At the PET-OMat-S (machine-learned potential) level, Zr6PtPd (space group Pm-3, cubic) shows a volume per atom of 20.5 Å³/atom.
According to GGA-PBEsol, WCo4Cu (space group F-43m, cubic) has a volume per atom of 11.1 Å³/atom.
At the GGA-PBEsol level, Ta2VFe (space group P4/mmm, tetragonal) shows a volume per atom of 14.5 Å³/atom.
According to GGA-PBEsol, YPtGe2 (space group Cmcm, orthorhombic) has a volume per atom of 19.2 Å³/atom.